## RhTa (001) surface in P4/nmm, #129, d_slab = 17.9 Å
r2SCAN meta-GGA results
mean distance to the nearest neighbour: 2.602 Å
distance between the film's outermost nuclei: 15.92 Å
shortest distance between two atoms: 2.512 Å

## Fe₃SiY₂ (101̄0) surface in P6₃/mmc, #194, d_slab = 4.4 Å
DFT (PBEsol) results
mean distance to the nearest neighbour: 2.479 Å
distance between the film's outermost nuclei: 3.274 Å
shortest distance between two atoms: 2.230 Å

## ScBiO3 in P21/c, (010) surface, 11.1 Å film
HSE06 hybrid DFT results
mean distance to the nearest neighbour: 2.069 Å
distance between the film's outermost nuclei: 9.819 Å
shortest distance between two atoms: 2.005 Å

## ordered CdS₀.₆Se₀.₄ (100) surface in Imm2, #44, d_slab = 8.4 Å
HSE06 hybrid DFT results
mean distance to the nearest neighbour: 2.513 Å
distance between the film's outermost nuclei: 6.937 Å
shortest distance between two atoms: 2.470 Å

## Al₅CoTaTi₃ (110) surface in P4mm, #99, d_slab = 7.9 Å
r2SCAN meta-GGA results
mean distance to the nearest neighbour: 2.670 Å
distance between the film's outermost nuclei: 6.108 Å
shortest distance between two atoms: 2.411 Å

## As₂BaNiTi (100) surface in I4̄m2, #119, d_slab = 6.0 Å
r2SCAN meta-GGA results
mean distance to the nearest neighbour: 2.579 Å
distance between the film's outermost nuclei: 4.479 Å
shortest distance between two atoms: 2.295 Å

## Y5AuSe4 in I4/m, (100) surface, 9.0 Å film
r2SCAN meta-GGA results
mean distance to the nearest neighbour: 2.797 Å
distance between the film's outermost nuclei: 8.473 Å
shortest distance between two atoms: 2.737 Å

## ordered NbW₀.₈Mo₀.₂ (110) surface in P4/mmm, #123, d_slab = 9.1 Å
r2SCAN meta-GGA results
mean distance to the nearest neighbour: 2.733 Å
distance between the film's outermost nuclei: 6.815 Å
shortest distance between two atoms: 2.705 Å